DFT results

* WS3 [Pm-3m]: hybrid DFT (HSE06) calculated band gap Eg 0.00 eV
* Sr2ZnPAs, (100) film, about 14 Å thick (on the ordered crystal's own axes), with N for the outermost P: DFT (PBEsol) calculated minimum direct energy gap 0.403 eV
* H6Cu3ZnO6Cl2 [P-3m1], Fe dopant on a Cu site, 1-in-6 replacement: DFT (PBEsol) total magnetization of the cell 9 Bohr magnetons, largest on-site spin moment 3.691 Bohr magnetons
* Rh2CuAl8 [C2/m], (010)-oriented surface, 20.4 Å thin film: DFT (LDA) work function 4.60 eV
* CaYPt2 [Amm2]: PET-OMAD-S (machine-learned potential) lowest q = 0 optical phonon frequency ν_opt (minus sign if imaginary) 74.82 cm^-1
* CdHg2Se2Te [Cmc21], (100)-oriented surface, 19.8 Å thin film: hybrid DFT (HSE06) CBM depth below vacuum 4.65 eV
* Hf3RuZn2 [P4/mmm], (110)-oriented surface, 4.6 Å thin film: hybrid DFT (HSE06) calculated band gap Eg 0.00 eV
* V2MoB4 [Immm], C dopant on a B site (9-fold site), 1-in-20 replacement: DFT (LDA) density of states within about 0.4 eV of the Fermi energy 0.427 states/eV per atom
* CuB2C8N8, freestanding sheet: HISS valence band maximum below the vacuum level 11.41 eV
* IrIn2 [Fm-3m], neutral Ir self-interstitial, 24-atom cell, Ir-rich growth conditions: DFT (PBEsol) E_form -0.13 eV
* TaNbAgF12 [P1]: r2SCAN+D3(BJ) formation energy -2.96 eV atom⁻¹
* Au2Ga5 [C2/c], (001) surface, 7.4 Å film: PBEsol+D3(BJ) (remark: doubtful: it includes the strain energy of another functional's geometry) E_surf 1.19 J/m2
* RuRh2NiAl4 [Amm2], neutral antisite Ni on the Rh sublattice (site 1 of 2), supercell size: 32 atoms: hybrid DFT (HSE06) density of states within about 0.4 eV of the Fermi energy 0.250 states/eV per atom
* LaN2 [I4/mmm], neutral La interstitial, 24-atom cell, La-rich: PET-OMat-S (machine-learned potential) E_form 5.14 eV
* Ti3Rh2In3 [P-62m], neutral Rh-on-Ti antisite, 24-atom cell, from the pure elements: DFT (PBEsol) E_form 0.98 eV
* FeZn2Al6 [P31m], Mg dopant on a Zn site, 1-in-12 replacement: hybrid DFT (HSE06) density of states within about 0.4 eV of the Fermi energy 0.312 states/eV per atom
* Pb2TiRuO6 [Pm]: r2SCAN+D3(BJ) (remark: doubtful: the gap is so narrow that the bands may be inverted) electron band mass 2.08 m0
* Hf5TaC6 [C2/m]: DFT (r2SCAN) lattice parameter a 5.640 Å, unit-cell parameter b 9.771 Å, lattice parameter c 5.641 Å, density ρ 12.98 g/cm^3, average nearest-neighbor distance 2.281 Å, interaxial angle β in the conventional cell 109.5 degrees
* Ca2MgNi2 [P4/mbm], neutral Ni vacancy, supercell size: 30 atoms: SCAN+rVV10 density of states within about 0.4 eV of the Fermi energy 0.619 states/eV per atom
* BaCa3Sr2Fe2O12 [P-4]: hybrid DFT (HSE06) (remark: doubtful) net magnetization 0.40 μB/atom
* Ni8Cu3 [C2/m], neutral Cu vacancy (next to 2 Cu and 10 Ni), supercell size: 33 atoms: N12 density of states within about 0.4 eV of the Fermi energy 1.499 states/eV per atom, spin polarization around the Fermi energy -43.23 %, total magnetization of the cell 10.39 Bohr magnetons, largest on-site spin moment 0.562 Bohr magnetons
* Ba2AuSb [Fm-3m], (110) surface, 14.3 Å film: optB86b-vdW valence band maximum below the vacuum level 3.33 eV
* L12 Ni3Ge [Pm-3m]: OFR2 density of states within about 0.4 eV of the Fermi energy 0.674 states/eV per atom
* Fe4CoGe2 [R-3m], neutral Ge vacancy, 28-atom host supercell, chemical potentials taken from the elemental phases: r2SCAN+rVV10 (remark: doubtful: it includes the strain energy of another functional's geometry) E_form 1.86 eV
* orthorhombic Sb2Se3, I dopant on a Se site (3-fold site), 1-in-24 replacement: r2SCAN+D3(BJ) lattice parameter a 12.01 Å, unit-cell parameter b 4.047 Å, lattice parameter c 11.60 Å, avg. dopant–NN distance (3 neighbors) 3.157 Å, relative change in volume per atom 2.119 %
* TaNi7As2 [I4/mmm], neutral Ta vacancy, supercell size: 50 atoms: HISS density of states within about 0.4 eV of the Fermi energy 0.305 states/eV per atom
* Co2NiAl4 [R3m], (11-20)-oriented surface, 6.8 Å thin film: AM05 work function 3.97 eV
* BiS2 [C2/m], Sb dopant on a Bi site (site 1 of 2), 1-in-12 replacement: MS-B86bl (remark: doubtful: it includes the strain energy of another functional's geometry) ΔE_sub 0.21 eV
* InGa2Sb3 [Cmc21]: DFT (PBEsol) formation energy -0.09 eV atom⁻¹
* TiMoAlN [P63mc]: HSEsol density of states within about 0.4 eV of the Fermi energy 0.435 states/eV per atom
* Mg2PbS3 [P-3m1]: DFT (PBEsol) Debye temperature ΘD from the average sound velocity 353.6 K
* NbVO5 [P4/nmm], (100)-oriented surface, 16.9 Å thin film: optPBE-vdW valence band maximum below the vacuum level 7.58 eV